Simulation summary

compound, case, theory, remark, adsorption energy of the reacted state relative to the gas-phase molecule (negative if exothermic) [eV]
CF2/a-Al2O3 (7.2 F nm⁻²), "coverage 0.90 per nm², reacted: split into CF (on Al and O) and F (on Al), 1 C-F bond opened", rev-vdW-DF2//r2SCAN+rVV10, "not checked against measurements; one small patch, and a learned potential made the glass; the surface is metastable, as it has a lower form; other products may be lower", -2.99
"GeF4 adsorbed on silanol-terminated α-cristobalite SiO2(101), 4.9 single (non-geminal) silanols per nm²", "coverage 0.61 per nm², reacted: split into GeOHF3 (with OH from the surface, unbound) and F (on Si), 1 Ge-F bond opened", r2SCAN+rVV10, this method missed its lab check; other products may be lower, -0.93
SiH2(NHtBu)2 adsorbed on bare C54-TiSi2(001), "coverage 0.64 per nm², reacted: split into SiC8H21N2 (on Si and Ti) and H (on Si), 1 Si-H bond opened", r2SCAN+rVV10, "not checked against measurements; the thin slab distorts; the surface is metastable, as it has a lower form; other products may be lower", -2.14
"MeSO3H adsorbed on hydroxylated monoclinic HfO2(-111), with 2.3 terminal OH and 2.3 bridging OH per nm²", "coverage 0.76 per nm², reacted: split into CH3SO3 (on Hf) and H (on O), 1 O-H bond opened", rev-vdW-DF2//r2SCAN+rVV10, not checked against measurements; other products may be lower, -2.26
EtSH adsorbed on bare β-Mo2N(001), "coverage 0.69 per nm², reacted: split into C2H5S (on Mo) and H (on Mo), 1 S-H bond opened", r2SCAN+rVV10, "this method missed its lab check; the surface is metastable, as it has a lower form; other products may be lower", -2.96
"GeH4/Ru(0001), clean surface", "coverage 0.99 per nm², reacted: split into GeH (on Ru) and 3 × H (on Ru), 3 Ge-H bonds opened", vdW-DF2, the same calculation in r2SCAN+rVV10 missed its lab check, -2.43
HfBr4 at bare θ-TaN(0001) with Ta termination, "coverage 1.12 per nm², reacted: split into HfBr2 (on Ta) and 2 × Br (on Ta), 2 Br-Hf bonds opened", vdW-DF2, "the same calculation in r2SCAN+rVV10 missed its lab check; the surface is metastable, as it has a lower form; other products may be lower", -2.95
MoF6 adsorbed on the clean Si-Co-Si-terminated CoSi2(111) surface, "coverage 0.91 per nm², reacted: split into MoF4 (on Co and Si) and 2 × F (on Si), 2 Mo-F bonds opened", vdW-DF2, not checked against measurements; other products may be lower, -2.62
"H2Se adsorbed on the clean, buckled-dimer Si(100)-p(2×2) surface", "coverage 0.85 per nm², reacted: split into SeH (on Si) and H (on Si), 1 Se-H bond opened", ωB97M-V//r2SCAN+rVV10, the same calculation in r2SCAN+rVV10 missed its lab check, -2.41
W(CO)6 adsorbed on bare RuAl(110), "coverage 1.00 per nm², reacted: split into WC4O4 (on Al and Ru) and 2 × CO (on Ru), 2 W-C bonds opened", r2SCAN+rVV10, this method missed its lab check; other products may be lower, -5.06
"NH3/GaAs(110)-(OH,H) with one OH on every top Ga and one H on every top As", "coverage 0.74 per nm², reacted: NH4 (with H from the surface, unbound)", rev-vdW-DF2//r2SCAN+rVV10, "not checked against measurements; the surface is metastable, as it has a lower form; other products may be lower", -1.30
"AlMe2Cl adsorbed on bare Si0.5Ge0.5(100), with buckled dimers (p(2×2))", "coverage 0.82 per nm², reacted: split into AlCH3Cl (on Ge and Si) and CH3 (on Si), 1 Al-C bond opened", rev-vdW-DF2//r2SCAN+rVV10, "the same calculation in r2SCAN+rVV10 missed its lab check; one random arrangement of the alloy; counts from the monomer, though the vapour can be largely dimers; other products may be lower", -2.05
InMe3 adsorbed on bare α-MoO3(010), "coverage 0.77 per nm², reacted: split into InC2H6 (on O) and CH3 (on O), 1 In-C bond opened", r2SCAN+rVV10, "not checked against measurements; electrons probably enter the slab's conduction band, so it's sensitive to the cell and method; other products may be lower", -1.93
"adsorbed ZrCl4 on hydroxylated bixbyite-type In2O3(111), 3.4 bridging OH/nm²", "coverage 0.56 per nm², reacted: split into ZrCl3 (on In and O) and Cl (on In), 1 Zr-Cl bond opened", RPBE-D3//r2SCAN+rVV10, not checked against measurements; other products may be lower, -2.61
CF2 adsorbed on a bare Cu2O(111) slab, "coverage 0.81 per nm², reacted: split into CF (on Cu and O) and F (on Cu), 1 C-F bond opened", rev-vdW-DF2//r2SCAN+rVV10, not checked against measurements; other products may be lower, -2.79
"imidazole adsorbed on W(110), with half a layer of O in threefold hollows (2×1)", "coverage 0.88 per nm², reacted: split into C3H3N2 (on W) and H (on W), 1 C-H bond opened", rev-vdW-DF2, not checked against measurements; other products may be lower, -2.19
"Ti(NMe2)4 adsorbed on hydroxylated anatase TiO2(001), with 4.7 terminal OH per nm²", "coverage 0.78 per nm², reacted: TiC8H25N4 (with H from the surface, on O)", RPBE-D3//r2SCAN+rVV10, not checked against measurements; the real surface's reconstruction is left out; other products may be lower, -2.12
"acetylacetone (enol) adsorbed on hydroxylated bixbyite Y2O3(111), with 3.1 bridging OH per nm²", "coverage 0.52 per nm², reacted: split into C5H7O2 (on Y) and H (on O), 1 O-H bond opened", HSE06-D3//r2SCAN+rVV10, not checked against measurements; other products may be lower, -2.63
"SiH2I2/a-InGaZnO4, clean amorphous surface", "coverage 0.86 per nm², reacted: split into SiH2I (on O) and I (on Zn), 1 I-Si bond opened", rev-vdW-DF2//r2SCAN+rVV10, "not checked against measurements; one small patch, and a learned potential made the glass; other products may be lower", -2.88
SiH2Cl2 adsorbed on a bare TiN(100) slab, "coverage 0.86 per nm², reacted: split into SiH2Cl (on Ti) and Cl (on Ti), 1 Si-Cl bond opened", vdW-DF2, the same calculation in r2SCAN+rVV10 missed its lab check; other products may be lower, -1.71
"HfCp2Me2 adsorbed on Mo(110), with half a layer of O in threefold hollows (2×1)", "coverage 0.89 per nm², reacted: split into HfC11H13 (on O) and CH3 (on Mo), 1 Hf-C bond opened", rev-vdW-DF2, not checked against measurements; other products may be lower, -1.95
"Br2/Rh(111), clean surface", "coverage 1.01 per nm², reacted: split into 2 × Br (on Rh), 1 Br-Br bond opened", rev-vdW-DF2, the same calculation in r2SCAN+rVV10 missed its lab check, -4.30
"PCl3 adsorbed on hydroxylated monoclinic ZrO2(-111), with 4.5 bridging OH per nm²", "coverage 0.75 per nm², reacted: split into PCl (on O) and 2 × Cl (on Zr), 2 P-Cl bonds opened", rev-vdW-DF2//r2SCAN+rVV10, not checked against measurements; other products may be lower, -1.72
H2O on the pristine SrO-terminated (001) surface of tetragonal SrTiO3, "coverage 0.83 per nm², reacted: split into OH (on Sr) and H (on O), 1 O-H bond opened", r2SCAN+rVV10, the real surface's reconstruction is left out; other products may be lower, -1.47